Within PET-MAD-S 1.6 (machine-learned potential), FrK2F3 (space group No. 164) is found to have a ΔH_f of -2.8 eV atom⁻¹.

A neutral vanadium vacancy (Vac_{V}) in cubic perovskite KVF3 (calculated in a cell of 40 atoms) was studied in TM (remark: not the ground state), where its net μ_spin per cell equals 19 Bohr magnetons and its maximum spin magnetic moment on a single atom equals 2.518 Bohr magnetons.

Within N12-SX, a sheet of ZrBrCl (space group R3m) (3 layers) (remark: doubtful) is found to have an ionization energy of 4.2 eV.

Mg2AgAlTe4 (space group No. 121) was studied in r2SCAN+rVV10, where its theoretical widest DOS gap near the Fermi level E_F equals 2.313 eV and its theoretical highest occupied to lowest unoccupied eigenvalue gap equals 2.313 eV.

A neutral Cu antisite on the Y site (Cu_{Y}) in Y2Pt3CuGe4 (space group No. 115) (calculated in a cell of 30 atoms) was studied in HISS, where its mean density of states in a window of roughly ±0.4 eV centred on E_F equals 0.323 states/eV per atom.

Within PET-OMat-S (machine-learned potential), Sr substituting for La in LaBiTe (space group Pnma) (1 in 8) is found to have a ΔE_sub of 0.6 eV.

ZnCu3S4 (space group P-43m) was studied in PBEsol, where its average volume per atom equals 17 Å3/atom.

Within r2SCAN, HgZn2Te3 (space group No. 156) is found to have an average volume per atom of 31 Å3/atom.